Calculated properties

With r2SCAN+rVV10, we obtain for Cd2CuGaSe4 [No. 121] a ρ of 5.64 g/cm3, an E_compound − E_competing phases of 21 meV/atom and a cohesive energy Ec of 3.20 eV atom⁻¹.

With DFT-r2SCAN, we obtain for a (131) slab of CeCu4Ga [No. 65] a workfunction of 3.55 eV.